| Formula | Symmetry | System | Method | Result |
|---|---|---|---|---|
| PrMgSn | No. 139 | - | r2SCAN, from the optical spectrum | plasma energy of the free electrons 2.85 eV |
| CsSmSiS4 | P212121 | - | r2SCAN+rVV10 | bulk modulus 27 GPa |
| SnTe5 | C2 | - | HSE06 | calculated band gap 0.00 eV |
| La2IrCu3 | No. 166 | - | r²SCAN | shear modulus 20 GPa; Young's modulus 58 GPa |
| Li2ZrN2 | No. 164 | - | r²SCAN | Debye mean of the sound speeds 5.76 km/s; highest sound speed in any direction 9.33 km/s; lowest sound speed in any direction 4.80 km/s; acoustic impedance of a polycrystal 36.6 MRayl; least lattice thermal conductivity at 300 K by Cahill's model 1.59 W/(m K) |
| Ag2In2Te3Se | No. 5 | - | r2SCAN+rVV10 | lattice thermal conductivity in its best direction at 300 K by the Boltzmann equation in r2SCAN 1.16 W/(m K) |
| Zr3ZnN | Cmcm | - | r2SCAN+rVV10 | width of the hyperbolic range of photon energy 0.00 eV; chroma C* 7; lightness L* 77; redness a* 0.00; yellowness b* 7; least plasma energy over polarisations 1.86 eV |
| (102) AgMg2GaS4 surface | No. 121 | - | r²SCAN | surface energy 0.61 J/m² |
| Ca4Al6CrO16 | No. 82 | - | r²SCAN | calculated band gap 3.00 eV |
| BaPdSi3 | No. 107 | - | GGA-PBEsol | density 5.65 g/cm³; energy above competing phases -53 meV/atom; states at Fermi level 0.34 per eV per atom |
| AgVTeO6 | P-31c | - | r2SCAN+U | formation energy -1.40 eV per atom |
| In2SnSe4 | No. 12 | - | r2SCAN+rVV10 | shear modulus 21 GPa; Young's modulus 55 GPa |
| Cu5O2(AsO4)2 | No. 2 | - | r2SCAN+U | volume 11.6 Å³ per atom |
| La4Te3S | No. 166 | wavelength: 633, thickness: 10 | r²SCAN | yellowness b* 6; chroma C* 14; share of sunlight that a flat surface absorbs 48 %; transmittance of daylight through a film 10 nm thick 74 %; width of the hyperbolic range of photon energy 0.00 eV; contrast of the reflectance between polarisations at 633 nm 7 points |
| BaFeF4 | Cmc21 | - | time-dependent r2SCAN | main peak of electron energy loss by TDDFT 27.1 eV |
| GaAl2P3 | No. 9 | - | r²SCAN | calculated band gap 1.92 eV |